First-principles data

Calculations on ordered Mg₀.₂₅Cd₀.₅Zn₀.₂₅Te₀.₂₅S₀.₇₅ in P1, no. 1 with GLLB-SC yield a calculated bandgap of 2.8 eV.